Computed values

| Crystal | Space group | Case | Theory | Remark | Ionization energy [eV] |
|---|---|---|---|---|---|
| CaWO4 | I41/a | (101) surface, 14.2 Å film | HLE17 | - | 7.76 |
| La2NSeF | C2/m | (010) surface, 8.1 Å film | vdW-DF3-opt1 | - | 4.15 |
| InGa₄P₂As₃ | No. 119 | (100) surface plane, 8.0 Å slab | DFT (PBEsol) | - | 5.03 |
| Mg2C3 | C2/m | (100) surface, 14.0 Å film | DFT (LDA) | - | 4.31 |
| Ba₅P₄ | No. 64 | (001) surface plane, 4.2 Å slab | mBEEF | - | 1.97 |
| InS | - | two-dimensional crystal | DFT (r2SCAN) | - | 6.61 |
| GaAlNAs | No. 31 | (100) surface plane, 6.9 Å slab | DFT (PBEsol) | - | 5.18 |
| YGe₂NbO₆ | No. 38 | (010) surface plane, 9.3 Å slab | HISS | - | 7.30 |
| LaCrS₃ | No. 62 | (001) surface plane, 19.4 Å slab | HISS | - | 5.26 |
| SrGeV2O8 | C2/m | (100) surface, 8.4 Å film | DFT (PBEsol) | - | 6.47 |
| Mn₂GeSe₄ | No. 121 | (101) surface plane, 15.2 Å slab | hybrid DFT (HSE06) | not the ground state; doubtful: this k-mesh is coarse for a metal | 6.28 |
| In₃PSb₂ | No. 8 | (010) surface plane, 20.1 Å slab | optPBE-vdW | - | 4.70 |
| InGeI₃ | No. 63 | (110) surface plane, 16.5 Å slab | DFT (PBEsol) | - | 5.50 |
| In₂Ga₂AlN₅ | No. 5 | (100) surface plane, 3.7 Å slab | hybrid DFT (HSE06) | - | 5.58 |
| scheelite LuNbO₄ | No. 88 | (001) surface plane, 10.7 Å slab | rev-vdW-DF2 | - | 7.53 |
| YInSe₂ | No. 160 | (112̄0) surface plane, 6.1 Å slab | DFT (r2SCAN) | - | 4.53 |
| ZrTi2SnSe8 | - | neutral Ti vacancy in a sheet, 24-atom cell | DFT (r2SCAN) | - | 6.04 |
| V2Se3 | P-1 | (010) surface, 13.2 Å film | hybrid DFT (HSE06) | not the ground state; doubtful: this k-mesh is coarse for a metal | 5.55 |
| Cu₂SiO₃ | No. 36 | (110) surface plane, 4.7 Å slab | hybrid DFT (HSE06) | - | 6.87 |
| SrAl₂Ge₂O₈ | No. 147 | (112̄0) surface plane, 8.0 Å slab | hybrid DFT (HSE06) | - | 6.67 |
| wolframite-type ScTaO₄ | - | (110) surface plane, 3.7 Å slab | DFT (LDA) | - | 7.01 |
| W₂Se₃Te | No. 10 | two-dimensional crystal, 1L | HSE06+D3(BJ) | doubtful | 5.55 |
| RbLi2BiCl6 | R-3 | (11-20) surface, 9.9 Å film | DFT (r2SCAN) | doubtful: the cell's symmetry or starting geometry may have kept it from a lower structure | 7.29 |
| CdAt₂ | No. 164 | two-dimensional crystal, 1L | HSE06+D3 | - | 6.38 |